First-principles data

SrRb6Br8 (R-3) was studied in r²SCAN+rVV10 shifted to the HSE06 gap, where its onset of direct absorption at 1 per μm equals 5.39 eV, its theoretical onset above band gap equals 0.04 eV, its onset of direct absorption at 10 per μm equals 6.25 eV, its direct absorption at 589 nm equals 0.00 per μm and its efficiency of an ideal solar cell 0.5 μm thick by direct absorption equals 0.0 %.
Ba4SbTe2 (I4_1/amd) was studied in r²SCAN+rVV10, where its mean Bader charge (Ba) equals 1.26 e, its mean Bader charge (Sb) equals -2.08 e and its mean Bader charge (Te) equals -1.49 e.
Within r²SCAN, Lu2MoO6 (I41/acd) is found to have a theoretical band gap of 2.42 eV.
Within HSE06, RbPbTiCl6 (P1) is found to have a sizes of the largest moments within atomic spheres (Ti) of 0.81 μB.
Within r²SCAN, Pt2BaS3 (P4_12_12) is found to have a distance to the next valence band of 0.00 eV.
Within r²SCAN, MoTaC (P4/nmm) is found to have a mean Bader charge (Ta) of 1.81 e, a mean Bader charge (Mo) of 0.11 e and a mean Bader charge (C) of -1.93 e.
NpNaCl5 (C2/c) was studied in r²SCAN+U, where its formation energy equals -2.05 eV per atom.
IrMnCuS4 (Imma) was studied in r²SCAN, where its resistivity times mean free path along worst axis equals 109 ×10⁻¹⁶ Ω m² and its spin polarisation of current equals 73 %.